lone Ti adatom on F/Si(111) with every first-layer Si atom bearing one F
functional: r2SCAN+rVV10
remark: the adatom is metastable, as it's lower once it enters or rearranges the surface; an idealized termination
closest F separation at the energetically most favourable adsorption site: 2.12 Å
height above the topmost atom of the clean surface at the most stable adsorption site: 0.32 Å
absolute value of the Hirshfeld-projected spin moment on the adatom, most stable site: 2.21 μ_B

InGaZnO4 (IGZO) in P2/m, (W(In)–O(i)) defect complex, cation-ordered model, 6-fold O-coordinated In site, mean neighbour distance 2.19 Å, spin moment 0 μB at charge +3 and 1 μB at charge +2, higher-energy local minimum at charge +3
functional: DD-r2SCAN
remark: one charge is never the lowest (negative U)
mass-weighted lattice relaxation ΔQ between the +3 and +2 charge states: 5.45 amu^½ Å
largest atomic displacement between the +3 and +2 charge states: 0.54 Å

AlN(10-10) facet whose top Al atoms each carry one NH2 and whose top N atoms each carry one H, etch step *Al + *NH + HF(g) + NH3(g) → *Al-F + *NH-H + NH3(g) (HF splitting its H-F bond over Al and NH, with NH3 as the proton's relay), in-plane cell area of 0.93 nm²
functional: HSE06-D3(BJ)//r2SCAN+rVV10
theoretical band gap of the thin slab before the reaction step, including surface states: 4.92 eV
slab valence band maximum (VBM) including surface states, relative to vacuum, before reaction: -5.92 eV
E_LUMO (slab, before reaction, vs. vacuum): -1.00 eV

sapphire (alumina), (N(O)–Y(Al)) defect complex, lowest-energy configuration for each charge state
functional: r2SCAN meta-GGA
remark: the supercell may bias an open shell's anisotropy; not checked against measurements
dE_f/dε for biaxial strain in the (001) plane, tension positive, q = 0: -484 meV/%
lowest slope of formation energy vs. tensile strain among defect orientations, uniaxial stress along [100], charge 0: -175 meV/%
highest slope of formation energy vs. tensile strain among defect orientations, uniaxial stress along [100], charge 0: -166 meV/%

amorphous HfO2 on amorphous InGaZnO4, In atom (bonded to 5 O at 2.06 to 2.44 Å and 1 F at 2.11 Å; bonded to the added F; 1.6 Å into the amorphous InGaZnO4 from the interface) at an O vacancy with added F (charge +1; 0.9 Å into the amorphous InGaZnO4 from the interface) in a stack
functional: HSE06 ΔSCF
remark: atoms' shifts narrowly missed their lab check; one small model of the interface; includes a wider rearrangement of the stack
core-level shift (CLS) of In 3d from its mean binding energy inside the pristine (defect-free) amorphous InGaZnO4: -0.02 eV

a free-standing (110) film of 8 cation layers cut from polar orthorhombic (Pca21) ZrO2, polar axis c, with 1 × (3 O replaced by 2 N) on each face per 37 Å² cell
functional: HSE06 on r2SCAN+rVV10 geometries
remark: not checked against measurements
ionization potential change ΔI compared with the bare slab (bulk valence band top to vacuum level, both faces averaged): -0.61 eV

hydroxylated anatase TiO2(001), with 4.7 terminal OH per nm², reaction O-H* + SiCl4 → O-SiCl3* + HCl (first ligand exchange), 1.28 nm² cell
functional: rev-vdW-DF2//r2SCAN+rVV10
remark: not checked against measurements
reaction energy ΔE, separated reactants → separated products, at the most favorable site found: -0.44 eV

reaction Al(CH3CH(CH2)CH3)Cl2* → AlCl2* + CH3CH(CH2)CH3* on Al/Cu-terminated η2-CuAl(001) (axes b < c < a)
functional: r2SCAN+rVV10//rev-vdW-DF2
remark: the same calculation in rev-vdW-DF2 missed its lab check
ETS − EIS, with the adsorbed reactant as initial state: 0.68 eV
transition-state energy referenced to the vapor-phase reactant: -1.72 eV

amorphous multicomponent oxide with In, Ga and Zn cations in a mole ratio of 1:1:2, Ga atom (bonded to 4 O; 3.43 Å from the defect) at an O vacancy holding two H (charge 0; as two H on metals; the missing O was bonded to 1 Ga and 2 Zn; nearest metals Ga at 1.9 Å, Zn at 1.9 Å, Zn at 2.1 Å, Zn at 3.1 Å and Ga at 3.3 Å)
functional: r2SCAN meta-GGA
remark: not checked against measurements; a learned potential made the glass; with the core hole its sign may differ
Ga 1s binding energy shift in the initial-state approximation, relative to the Ga mean in the pristine film: 0.02 eV
Ga 1s binding energy shift in the initial-state approximation, relative to the same atom without the defect: -0.07 eV

monoclinic hafnium oxide, (Al(Hf)–Nb(Hf)) defect complex, charge -1, spin 1/2, about C1 symmetry, nucleus: O with 1 Al at 2.10 Å, 2 Hf at 2.15 to 2.35 Å and 1 Nb at 2.24 Å, 2.24 Å from the atom with the most spin
functional: HSE06 hybrid DFT
¹⁷O principal hyperfine coupling constant (smallest in magnitude): 2.30 MHz
oxygen-17 hyperfine interaction tensor eigenvalue with the middle absolute value: 4.28 MHz
¹⁷O principal hyperfine coupling constant (largest in magnitude): -5.97 MHz
core-polarization contribution to the ¹⁷O isotropic hyperfine coupling constant: 0.76 MHz

freestanding (101)-oriented tetragonal Hf0.5Zr0.5O2 (P42/nmc) thin film with a thickness of 6 cation layers, indexed on a 3.6 × 3.6 × 5.2 Å cell, Hf and Zr in alternate planes, bare, doped with 1 Y for Hf and 1 interstitial H per 45 Å² cell, dopants in the second cation layer
functional: one-shot HSE06 on r2SCAN+rVV10 orbitals and geometries
remark: not checked against measurements; the doped film is only metastable; the k-mesh can miss a band edge
ionization energy of the surface near the dopants: 7.89 eV
ionization energy at the surface far from the dopants: 7.89 eV
electron affinity (E_vac − EC), near-dopant face: 2.27 eV
electron affinity (EA) at the face farther from the dopants: 2.27 eV
theoretical band-gap energy (counting any surface states): 5.62 eV

α-cristobalite SiO2(101) with 4.9 single silanols per nm², band of the Si-O stretch of O bonded to Hf and Si (mixed with the Hf-O stretch of O bonded to Hf and Si; one mode per cell) at the reacting site after the step O-HfCl3* + H2 → O-HfHCl2* + HCl (earlier: HfCl4 binds at O-H and loses Cl as HCl), 1.6 nm² cell
functional: DFT (PBEsol)
remark: the product may have lower forms
mean internuclear distance r of the bonds taking part in the stretch: 1.629 Å

zinc-blende ZnS in F-43m, Pb on Zn's site, charge +2, atom: Zn with 4 S at 2.30 to 2.42 Å, 3.9 Å from the defect
functional: PBEsol ΔSCF on r2SCAN geometries
remark: such values missed their lab check, which had only other elements
ΔBE(Zn 2p) vs. defect-free bulk: 0.77 eV

Ta at the Σ9 (114)[1-10] symmetric tilt grain boundary in fcc Rh, one solute atom per 1.23 nm²
functional: DFT (PBEsol)
remark: the same calculation in r2SCAN missed its lab check
ΔE_seg for the most stable segregation site, bulk Rh substitutional reference (negative = attractive): -0.48 eV

Ga-Zn-O in the amorphous phase (Ga:Zn at. ratio 1:2), O atom (neighbours Ga at 1.82 Å (which has 4 O), Zn at 1.92 Å (4 O), Zn at 1.94 Å (4 O)), quenched sample no. 3, free of defects, convolved with a 1 eV broadening function, energies calibrated on the observed peak of ZnO
functional: r2SCAN with a full core hole
remark: such values missed their lab check; a learned potential made the glass
X-ray absorption onset E_onset at the O K edge (0.25 Mb criterion): 532.17 eV
absorption-weighted mean photon energy ⟨E⟩ at the O K edge from 528 to 548 eV: 538.54 eV
O K-edge NEXAFS peak position (1st of 2): 537.1 eV
absorption peak position E_peak at the O K edge (peak 2 of 2): 543.5 eV

antiferroelectric orthorhombic (Pbca) ZrO2 doped with carbon at 3.12% of the anion sites and compensated by vacancies at 3.12% of the oxygen sites, no applied stress or strain, modeled with a Zr32C2O60 cell
functional: r2SCAN meta-GGA
remark: not checked against measurements
shortest lattice parameter of the pseudocubic cell: 5.077 Å
intermediate pseudo-cubic cell parameter: 5.123 Å
long-axis lattice parameter of the pseudocubic cell: 5.247 Å

C diffusion along the Cu Σ5(001) twist GB (fcc)
functional: r2SCAN meta-GGA
remark: this method missed its lab check
segregation energy relative to the most stable site in bulk Cu (negative = favourable): -0.87 eV

[Sn(C3H4N2)(H2O)3]²⁺ + C3H4N2 ⇌ [Sn(C3H4N2)2(H2O)2]²⁺ + H2O in water, ligand, in any protonation state: imidazole
functional: DLPNO-CCSD(T)/CBS//B3LYP-D4 plus ωB97M-V/SMD solvation with no outer waters
remark: the same calculation in ωB97M-V/SMD missed its lab check; the method's mean absolute error on like measurements is 9.5 log units
log K for binding at 25 °C: 3.9

amorphous silicon oxycarbide with 9% C and no H (modelled as Si42C10O64), reaction Si-O + CH3OH → Si-OCH3 + H-O of one molecule with one Si-O bond, at one 1.66 Å bond picked as typical, with the attacked Si bonded to 3 O and 1 C, and the leaving O to 2 Si at an angle of 129° to the bond
functional: PBE0-D3(BJ) on r2SCAN+rVV10 geometries
remark: the glass is a bond-switching model
theoretical Γ-point band gap of the cell before the molecule is introduced: 7.16 eV
theoretical zone-center band gap of the supercell with the intact molecule next to the reaction site: 6.94 eV
theoretical HOMO–LUMO gap of the transition-state cell at Γ: 7.22 eV
theoretical Γ-point electronic gap of the cell in the reaction's final state: 7.24 eV

a shorted capacitor of polar (Pca21) HfO2 (001) between W(110) electrodes, 8 cation planes thick, bcc W strained to fit the film, abrupt single-domain model, polarization counted from cubic fluorite, with 1/2 O removed for each outermost cation at its top interface, polarized away from the top interface
functional: PBEsol on r2SCAN+rVV10 geometries
remark: not checked against measurements; includes any change in the interface's reconstruction
formation energy of the O-deficient interface from the stoichiometric one, referenced to O2 at 0 K without correction: 4.19 eV per O removed

In-Zn-O in the amorphous phase (In:Zn at. ratio 1:2), Zn atom (bonded to 4 O; 3.06 Å from the defect) at an O vacancy (charge 0; the missing O was bonded to 2 In and 2 Zn; nearest metals In at 1.8 Å, Zn at 1.8 Å, Zn at 2.5 Å, In at 2.7 Å and Zn at 3.1 Å)
functional: r2SCAN meta-GGA
remark: not checked against measurements; a learned potential made the glass; with the core hole its sign may differ
Zn 1s binding energy shift in the initial-state approximation, relative to the Zn mean in the pristine film: 0.12 eV
Zn 1s binding energy shift in the initial-state approximation, relative to the same atom without the defect: 0.12 eV

TS3 structure on the Sc–O cleavage pathway of Sc(OH)F(H2O)-OSc(OH)2(H2O) (a molecular model of Sc2O3) reacting with H3PO4 in water, 3 further explicit waters, etchant at 1 mol/L, a path on which the metal first binds the new group; at this point: Sc-O breaks
functional: ωB97M-V/SMD//B3LYP-D4
Wiberg bond index (WBI) for the Sc-O bond to the departing group: 0.12
IAO partial charge of the leaving oxygen atom: -0.84 e

Ar at the Σ3 (111)[1-10] symmetric tilt grain boundary of bcc Mo, one solute per 0.69 nm² of boundary area
functional: r2SCAN meta-GGA
remark: not checked against measurements
free-surface segregation energy, ΔE_seg^FS, relative to substitutional solute in bulk Mo, for the lowest-energy site on either fracture surface (negative = segregation favored): -8.58 eV

zinc-blende ZnTe, point defect v(Te), μ_tot(q = +2) = 0 μB, μ_tot(q = +1) = 1 μB
functional: HISS
remark: one charge is never the lowest (negative U); one vibration describes it poorly; such barriers missed their lab check, and real ones can be far lower
nonradiative hole capture barrier in the Marcus approximation, charge state +1 before capture: 0.33 eV

AlSc in Pm-3m, self-supporting film (orientation (110), thickness 3.1 nm), 13-atomic-layer film with current flowing along [001] at 300 K
functional: r2SCAN meta-GGA
remark: not checked against measurements
ballistic electrical conductance per unit width with a rigid -0.2 eV shift of the Fermi level: 15.0 G₀/nm
ballistic electrical conductance per unit width with a rigid -0.1 eV shift of the Fermi level: 14.8 G₀/nm
ballistic electrical conductance per unit width with a rigid +0.1 eV shift of the Fermi level: 15.6 G₀/nm
ballistic electrical conductance per unit width with a rigid +0.2 eV shift of the Fermi level: 15.9 G₀/nm

4H-SiC in P63mc, Ga on Si's site next to interstitial F, 4H polytype, charge -1, spin 1/2, on the hexagonal site of Si, about C1 symmetry, nucleus: F with 2 Si at 1.79 to 1.97 Å and 1 Ga at 1.95 Å, part of the defect, 2.25 Å from the atom with the most spin
functional: DD-PBE0 on HSE06 geometries
remark: this charge is never the stable one
isotropic part of the fluorine-19 hyperfine coupling: 173 MHz
anisotropic ¹⁹F hyperfine constant b (A∥ = a + 2b): 109 MHz
spin-up minus spin-down electron count in the atom's Voronoi cell: 0.057 electrons

(111) face of TiN with NH filling all positions of the missing next nitrogen layer, surface N atom (bonded to H and 3 Ti, and to Ti of the adsorbate; 0.1 Å above the adsorbate-free surface's top heavy atom; one of 2 alike) beside the adsorbed product of the step N-TiCl3* + H → N-TiCl2* + HCl (earlier: TiCl4 binds at N-H and loses Cl as HCl), adsorption density 1.08 nm⁻²
functional: r2SCAN ΔSCF on r2SCAN+rVV10 geometries
remark: its lab check passed, but had no case like this; an idealized termination; the product may have lower forms
N 1s binding energy (referenced to the Fermi level, calibrated to one measured line): 397.16 eV
N 1s binding energy shift relative to the substrate peak: -0.06 eV
N 1s XPS shift due to initial-state effects, measured from the substrate's own peak: -0.54 eV
core-hole screening contribution to the N 1s BE shift relative to the substrate signal: 0.48 eV

wurtzite GaN with 16.7% Zn and 16.7% Zr on the cation sublattice, (0001) thin film, -2% epitaxial strain, one Ga32Zn8Zr8N48 SQS supercell, lowest unconstrained path found for ferroelectric switching of 48 f.u.
functional: DFT-LDA
remark: not checked against measurements
barrier height for polarization switching: 103.9 meV per formula unit

reaction WO2Cl2(g) + 2/3 NH3(g) → W(s) + 1/3 N2(g) + O2(g) + 2 HCl(g)
functional: optB88-vdW//rev-vdW-DF2
remark: this method missed its lab check, putting depositions too far uphill
reaction energy without zero-point or thermal corrections: 6.43 eV
reaction Gibbs energy at 200 °C with all gaseous species at partial pressures of 1 bar: 5.22 eV
reaction Gibbs energy at 300 °C with all gaseous species at partial pressures of 1 bar: 5.01 eV
reaction Gibbs energy at 400 °C with all gaseous species at partial pressures of 1 bar: 4.80 eV

β-Si3N4(0001) with 6.0 NH2 and 6.0 NH per nm², band of the rock of CH2 bonded to C and N (mixed with the rock of CH3 bonded to C; the lower in wavenumber of 2 such; one mode per cell) at the reacting site before the step N-Hf(NH2)(NEtMe)2* + NH3 → N-Hf(NH2)2(NEtMe)* + HNEtMe (earlier: Hf(NEtMe)4 binds at N-H and loses NEtMe as HNEtMe, then NH3 replaces the grafted group's NEtMe with NH2, releasing HNEtMe), 1.5 nm² cell
functional: DFT (PBEsol)
remark: such values missed their lab check in r2SCAN+rVV10
harmonic wavenumber: 770 cm⁻¹

Ru2Al3 in I4/mmm, free-standing 0.44 nm thick (110) film, 2 atomic layers
functional: RPBE on rescaled r2SCAN geometries
remark: functionals differ widely on its moments
DOS at EF: 0.891 states/(eV atom)

Si0.5Ge0.5(100):OH,H with OH bonded to each dimer Si and H to each dimer Ge, on alternate sides of the row, reaction O-H* + Ti(NMe2)4 → O-Ti(NMe2)3* + HNMe2 (first ligand exchange), surface supercell of 1.22 nm²
functional: ωB97M-V//r2SCAN+rVV10
remark: r2SCAN+rVV10 missed its lab check on barriers; one random arrangement of the alloy
surface reaction barrier from the adsorbed reactant, E_act: 0.10 eV
transition-state energy relative to the separated reactants: -0.82 eV
energy barrier of the reverse surface reaction, from adsorbed products: 1.01 eV
maximum uphill energy along the full pathway through desorption, from any state to any later one: 0.29 eV